Calculated properties

compound, case, theory, remark, result
reaction Ir(MeCp)(cod)* → Ir(cod)* + (MeCp)* on Ir(111) precovered with 1.2 (MeCp) per nm², "1.61 nm² cell, cod: 1,5-cyclooctadiene", optB88-vdW//rev-vdW-DF2, "the same calculation in rev-vdW-DF2 missed its lab check on clean surfaces' barriers; the path may rise further; only an estimate, as no saddle converged", activation energy from the adsorbed reactant 1.45 eV
surface reaction HfH(NH2)F_ads → HfHF_ads + NH2_ads at the Hf/N-terminated (100) surface of HfN, -, rev-vdW-DF2, this method missed its lab check, activation energy from the adsorbed reactant 1.21 eV
reaction (CH3)2NNH2* → N(CH3)2* + NH2* on Mo(110) precovered with 1.1 PhMe per nm², 1.75 nm² surface supercell, r²SCAN+rVV10//rev-vdW-DF2, the same calculation in rev-vdW-DF2 missed its lab check on clean surfaces' barriers, activation energy from the adsorbed reactant 0.41 eV
surface reaction Ti(C6H6)2_ads → Ti(C6H6)_ads + C6H6_ads at the Si/Ti-terminated (0001) surface of Ti5Si3, -, RPBE//rev-vdW-DF2, -, activation energy from the adsorbed reactant 0.77 eV; apparent activation energy relative to the gas-phase reactant 0.27 eV
"H abstraction from adsorbed 1,3-CHD by the Rh(100) surface to form cyclo[CH2CHCHCHCHCH]* and H*", "chd: 1,3-cyclohexadiene", rev-vdW-DF2, this method missed its lab check, activation energy from the adsorbed reactant 0.18 eV; apparent activation energy relative to the gas-phase reactant -2.50 eV
the reaction Si3H8* → SiH3SiH2SiH2* + H* on Si-terminated CoSi2(111) precovered with 3.4 acac per nm², "1.49 nm² cell, acac: acetylacetonate", rev-vdW-DF2, this method missed its lab check on clean surfaces' barriers; the layer has a lower arrangement that the search missed, activation energy from the adsorbed reactant 1.38 eV; apparent activation energy relative to the gas-phase reactant 1.03 eV
SiH3N(CH3)2(a) → SiH2N(CH3)2(a) + H(a) on Si-terminated Mo3Si(110) predosed to a coverage of 16.3 O atoms/nm², 1.35 nm² surface supercell, r²SCAN+rVV10//rev-vdW-DF2, "the same calculation in rev-vdW-DF2 missed its lab check on clean surfaces' barriers; the surface itself rearranges; the layer rearranges into a lower form than its reference; it may split as it lands; counts from the reactant's rearranged layer; the top may be too high, as its layer is in a higher form than the reactant's; the search may have missed a lower arrangement of the layer; may include a further rebuilding of the surface", activation energy from the adsorbed reactant 1.37 eV
the reaction AlH3(N(CH3)3)* → AlH3* + N(CH3)3* on Al-terminated D023-ZrAl3(110), -, RPBE//rev-vdW-DF2, -, activation energy from the adsorbed reactant 0.58 eV; apparent activation energy relative to the gas-phase reactant -0.32 eV